Computed values

HISS gives an O-vacancy complex with 2 N in place of 2 neighboring O, near the interface between amorphous HfO$_2$ and the amorphous InGaZn$_4$O$_7$ beneath it (0.2 Å into the amorphous HfO2 from interface 1) (remark: one site in one model; the glass itself may hold the carrier; involves a charge at which two N have bonded as N2 or its anion; the defect moves or rebonds away from this site; its depth differs with its charge; the same calculation in HSE06 missed its lab check) a transition level above valence band of amorphous InGaZn4O7 (+6/+5) of 2.94 eV and a transition level above valence band of amorphous InGaZn4O7 (+5/0) of 3.12 eV.